We ran PET-MAD-S 1.6+D3(BJ) (machine-learned potential) on NbTaP₂ (Pc, No. 7) and found that its volume per atom is 15.6 Å3/atom. When Ga substituting for Al (next to 8 Rh) in IrRh4Al5 (P4/m) (1 in 15) is calculated with DFT (PBE) (remark: doubtful), the density of electronic states g(E) within roughly 0.4 eV on either side of the Fermi level is 0.282 states/eV per atom. We ran DFT-LDA on a two-dimensional (2D) nanosheet of Bi₂Sb₄Se₃Te₆ (C2/m, No. 12) (2 ML) and found that its electron affinity is 4.50 eV. When a sheet of BAs is calculated with HSEsol (remark: doubtful: differences from other cells or methods may come from unequal k-meshes, smearings or other settings), the calculated largest energy gap near the Fermi level is 1.169 eV and the calculated HOMO-LUMO gap is 1.169 eV. We ran DFT (PBEsol) on the (110) surface plane of ZnCuPt₂ (Fm3̄m, No. 225) (4.2 Å thick layer) and found that its density of electronic states g(E) within roughly 0.2 eV on either side of the Fermi level is 0.601 states/eV per atom. When Pt₄S₂SbSe₅ (P3m1, No. 156) (well-separated dopants) is calculated with r2SCAN+SOC, the density of electronic states g(E) within roughly 0.4 eV on either side of the Fermi level is 0.233 states/eV per atom. We ran Stillinger-Weber (force field) on a two-dimensional (2D) nanosheet of W₃SeS₅ (remark: doubtful: the cell and its end members may not have kept one structure) and found that its mixing enthalpy ΔH_mix with respect to WS₂ and WSe₂ in the same 2D structure is 4.853 meV atom⁻¹. When BiSbTe₃ (R3m, No. 160) is calculated with DFT-LDA, the volume per atom is 32.4 Å3/atom. When GeBi2Sb2Te7 (P3m1) is calculated with rev-vdW-DF2, the bulk modulus K is 36 GPa. When the (101̄0) surface plane of Zr₂BC (R3̄m, No. 166) (4.8 Å thick layer) is calculated with AM05, the surface formation energy is 2.77 J/m^2. When the (112̄0) surface plane of SnSeTe (P3m1, No. 156) (6.2 Å thick layer) is calculated with DFT (PBE), the density of electronic states g(E) within roughly 0.2 eV on either side of the Fermi level is 0.320 states/eV per atom. When the (010) surface plane of HfSnS₃ (Pnma, No. 62) (3.7 Å thick layer) is calculated with HSE06@PBE, the calculated band gap Eg is 2.98 eV. We ran r2SCAN meta-GGA on the V_Al× defect (next to 4 As) in Al₃As₂Sb (I4̄m2, No. 119) (simulation box of 54 atoms) and found that its average outward displacement of the defect's nearest neighbors is -0.007 Å and its greatest distance moved by any host atom is 0.064 Å. We ran DFT (PBEsol) on the V_Ga× defect (next to 1 Ga and 3 Te) in a sheet of Ga₆Te₃SeS₂ (simulation box of 36 atoms) and found that its thickness between the outermost atoms is 5.217 Å, its average outward displacement of the defect's nearest neighbors is -0.305 Å and its greatest distance moved by any host atom is 1.433 Å. When a neutral Zr vacancy in Zr2Ti3N5 (R-3m) (40-atom cell, from the pure elements) is calculated with DFT (PBEsol), the formation enthalpy is 3.26 eV. We ran PBEsol+D3(BJ) on In2Al3GaN6 (Cm) and found that its InGa₂N₃–InAl₂N₃ mixing energy (Cm endmembers as reference) is -0.980 meV atom⁻¹. We ran DFT (PBEsol) on P substituting for Se (next to 2 Mo and 1 W) in a sheet of WMoSe4 (1 in 24) (remark: doubtful) and found that its substitution energy is 1.46 eV. We ran DFT (PBEsol) on the Zn_Sn defect in SnCuAg (I4/mmm, No. 139) (25% Zn-doped) and found that its density of electronic states g(E) within roughly 0.4 eV on either side of the Fermi level is 0.337 states/eV per atom. When the (110) surface plane of Heusler AlMn₂V (6.1 Å thick layer) is calculated with MACE-MPA-0 (machine-learned potential), the surface formation energy is 2.32 J/m^2. We ran PET-OMat-S+D3(BJ) (machine-learned potential) on a sheet of In6TeSSe4 (Cm) (2 layers) and found that its energy of cleavage is 0.53 J/m^2. When the (100) surface plane of Al₂GaSb₂As (Imm2, No. 44) (6.4 Å thick layer) is calculated with r2SCAN meta-GGA, the average nearest-neighbour interatomic distance is 2.521 Å, the film thickness t from the outermost nuclear positions is 4.830 Å and the shortest interatomic distance is 2.421 Å. When the In_Cd defect (site 2 of 3) in Cd₁₁Ba (I4₁/amd, No. 141) (on 1 of 22 sublattice sites) is calculated with r2SCAN meta-GGA, the unit-cell parameter a is 12.07 Å, the cell length c is 7.843 Å, the average distance from the impurity site to the 12 nearest atoms is 3.256 Å and the change in cell volume per atom is 0.823 %. When a two-dimensional (2D) nanosheet of GaSe is calculated with HSE06@PBE, the electron affinity is 3.71 eV. When a two-dimensional (2D) nanosheet of Janus SnSSe (P3m1, No. 156) (4 ML) is calculated with r2SCAN+D3(BJ) (remark: doubtful), the electron affinity is 5.95 eV. When the (010) surface plane of AlGaAs₂ (Cm, No. 8) (4.0 Å thick layer) is calculated with DFT (PBEsol), the electron affinity is 3.78 eV. We ran DFT (PBEsol) on the (112̄0) surface plane of TiBeCTe (R3m, No. 160) (5.0 Å thick layer) (remark: doubtful: the cells may differ in a second way, such as a distortion that only some of them made, so their differences needn't come from the stated change) and found that its surface formation energy is -0.09 J/m^2. When Al0.5In0.5N (alloy, wurtzite, P63mc) is measured, the optical gap is 2.56 eV (film, sputtered on sapphire, degenerate n-type 10^20-10^21 cm-3, Burstein-Moss shifted). We ran DFT (PBE) on the (11-20) surface of InAlN2 (P3m1) (8.3 Å film) and found that its calculated band gap Eg is 1.10 eV. We ran HSE06@PBE on the (110) surface plane of Li₂ClF (P4/mmm, No. 123) (11.9 Å thick layer) (remark: doubtful: the cells may differ in a second way, such as a distortion that only some of them made, so their differences needn't come from the stated change) and found that its electron affinity is 1.00 eV. We ran PET-OMat-S (machine-learned potential) on the W_Mo defect (next to 2 S, 1 Se and 3 Te) in a sheet of Mo₄SeS₃Te₄ (on 1 of 16 sublattice sites) and found that its substitution energy is 0.43 eV. When a sheet of Bi2Sb2S3Te2Se (Cm) (1 layer) is calculated with SCAN (remark: doubtful), the ionization energy is 5.23 eV. When a sheet of BiAsSeTe2 (R3m) (2 layers) is calculated with PBE+D3(BJ) (remark: doubtful), the electron affinity is 4.55 eV. In the lab, bulk ScN (rock-salt, Fm-3m) shows a smallest direct gap of 2.1 eV. When the (110) surface of rock-salt ScN (Fm-3m) (6.4 Å film) is calculated with DFT-LDA, the calculated minimum direct band gap is 1.028 eV.